Computed values

Pd5Ni (P4/mmm); BEEF-vdW; net moment 0.4 μB/atom
Nb3S4 (P63/m), vanadium replacing niobium, 1 in 12; DFT (r2SCAN); lattice constant a 9.610 Å; lattice constant c 3.382 Å; mean distance from the doped site to its 8 nearest neighbours 2.556 Å; change in volume per atom -1.078 %
Ba6RhSb2 (P31m); vdW-DF3-opt1; density of states within about 0.4 eV of the Fermi level 0.847 states/eV per atom
Zr3Ir2RhAl3 (P31m), neutral aluminum vacancy (V_Al), 27-atom cell; DFT (r2SCAN); density of states within about 0.4 eV of the Fermi level 0.554 states/eV per atom
Ti2HfNb2C5 (R3m); HSE12; density of states within about 0.4 eV of the Fermi level 0.184 states/eV per atom
Ta2NbP3, (10-10) slab, about 10 Å thick ({11-20} on the underlying hexagonal axes), with Mo for the outermost Ta; optB88-vdW; work function 4.4 eV
Cs2CaICl3 (Immm); DFT (PBEsol); volume 40 Å³/atom
Sc2PdZn6 (C2/m); SevenNet-0 (machine-learned potential) (remark: doubtful: it relaxed to a cell whose proportions differ from the given one's by over 8%); shear modulus (Hill average) 9.80 GPa; Young's modulus (Hill average) 28.26 GPa; Poisson's ratio (Hill average) 0.442; longitudinal speed of sound in a polycrystal 3.846 km/s; transverse speed of sound in a polycrystal 1.238 km/s; elastic Debye temperature 163.2 K
CaLaPd4Ge2 (11-20) (P-6m2), 4.3 Å film; DFT (r2SCAN); computed band gap 0.0 eV
MnP-type rhodium monoarsenide (1 0 0), 14.1 Å film; WC (remark: doubtful: it includes the strain energy of another functional's geometry); surface energy 1.8 J/m2
BaMgLa2O5 (Immm), potassium replacing barium (K_Ba), 1 in 5; r²SCAN+SOC; substitution energy 4.0 eV
RuFeTe4 (P2/m), neutral ruthenium vacancy (V_Ru), 24-atom cell; WC (remark: doubtful: the moment doesn't fit the electron count, so bands are partly filled on this k-mesh); net spin moment of the cell 1.164 μB; largest spin moment on one atom 0.300 μB
MgScZr (0 0 1) (P4/nmm), 13.4 Å film; PET-OMat-S (machine-learned potential); surface energy 1.4 J/m2
Fe2CoNi (R3m), (11-20) surface, 7.4 Å film; r²SCAN+rVV10 (remark: doubtful: the cells may differ in a second way, such as a distortion that only some of them made, so their differences needn't come from the stated change); density of states within about 0.2 eV of the Fermi level 0.758 states/eV per atom; spin polarisation near the Fermi level -55.66 %
Pd4AuCu (1 1 0) (P4/mmm), 11.7 Å film; HSEsol; computed band gap 0.0 eV
Ir7Rh3 (P-1), platinum replacing rhodium (Pt_Rh) (next to 12 Ir), 1 in 9; optB88-vdW; density of states within about 0.4 eV of the Fermi level 1.094 states/eV per atom
BeZn2SSe2 (1 0 0) (Imm2), 5.7 Å film; MACE-MPA-0 (machine-learned potential); surface energy 0.4 J/m2
PrAgSb2 (P4/nmm); PET-OMat-S (machine-learned potential); volume 26 Å³/atom
RhTeCl (C2/m), two-dimensional crystal, 2 layers; HSE06+D3(BJ); ionization energy 6.1 eV
TiTaSb (I4/mmm); HISS; density of states within about 0.2 eV of the Fermi level 0.410 states/eV per atom
Ti3InS6 (R-3); DFT (r2SCAN) (remark: doubtful); density of states within about 0.4 eV of the Fermi level 0.394 states/eV per atom
Y3MnAl3Ge2 (10-10) (P-62m), 17.9 Å film; HISS (remark: not the ground state); density of states within about 0.2 eV of the Fermi level 0.359 states/eV per atom; spin polarisation near the Fermi level -5.38 %; largest spin moment on one atom 3.988 μB
diamond (carbon), (1 1 1) slab, 4.1 Å film, hydrogen-capped; DFT (PBEsol); computed band gap 3.1 eV; vs measured: bulk C (diamond II, Fd-3m): band gap 5.47 eV
RbLiHgF6 (P312), neutral fluorine self-interstitial (F_i), 27-atom cell, from the pure elements; PET-MAD-S 1.6 (machine-learned potential); defect formation energy 0.1 eV